{"formula": "Ga2AlB2N5", "sg": "R3m", "xc": "LAK", "hole mass (harmonic mean over directions) [m_e]": 0.697}
{"formula": "Zr2GeBiTe2", "sg": "P-4m2", "xc": "HSE06+D3(BJ)", "density of states within about 0.2 eV of the Fermi level [states/eV per atom]": 0.251}
{"formula": "NbAg8", "sg": "I4/mmm", "xc": "DFT (r2SCAN)", "lowest optical phonon at the zone centre (negative if imaginary) [cm⁻¹]": 64.10}
{"formula": "zirconium titanium selenide ZrTi4Se10", "sg": "P-3m1", "case": "P = 3 GPa", "xc": "HSE06+D3(BJ)", "density of states within about 0.4 eV of the Fermi level [states/eV per atom]": 0.185}
{"formula": "AgAu2Sn4", "sg": "R-3m", "xc": "DFT-PBEsol", "remark": "doubtful", "density of states within about 0.2 eV of the Fermi level [states/eV per atom]": 0.407}
{"formula": "U-Al compound UAl3", "sg": "Pm-3m", "case": "+2.25% uniaxial strain parallel to [001]", "xc": "hybrid DFT (HSE06)", "remark": "not the ground state", "magnetic moment [μB per atom]": 0.7}
{"formula": "Si2HCl5", "sg": "P2_1/c", "xc": "HSE06+D3", "theoretical smallest direct gap [eV]": 6.191}
{"formula": "Sc-Ru-Al compound ScRuAl5", "sg": "P4/mmm", "xc": "DFT-PBEsol", "lowest optical phonon at the zone centre (negative if imaginary) [cm⁻¹]": 170.3}